interstitial F in amorphous InGaZnO4 of low density (5.53 g/cm³) (mean over 3 sites with 1 In + 1 Ga around the defect's anion) was studied in HSE06 (remark: a learned potential made the glass; not checked against measurements; a lower hop is often missed; one hop doesn't show how mobile it is), where its minimum F jump barrier, charge state -1 equals 1.22 eV. Within DD-PBE0, Cl_i defect in amorphous Ga-Zn oxide, cation ratio Ga:Zn = 1:2 (mean over sites) (remark: a learned potential made the glass; not checked against measurements; a lower hop is often missed; one hop doesn't show how mobile it is) is found to have a minimum Cl jump barrier, charge state -1 of 0.88 eV. Within r2SCAN, a-In2O3 with interstitial F (mean over sites) (remark: a learned potential made the glass; not checked against measurements; a lower hop is often missed; one hop doesn't show how mobile it is) is found to have a minimum F jump barrier, charge state -1 of 0.94 eV. substitutional F on the O site in amorphous Ga-Zn-O (Ga:Zn = 1:1) (mean over sites) was studied in HSE06 (relaxed in HSE06) (remark: a learned potential made the glass; not checked against measurements; a lower hop is often missed; one hop doesn't show how mobile it is), where its minimum F jump barrier, charge state +1 equals 1.57 eV.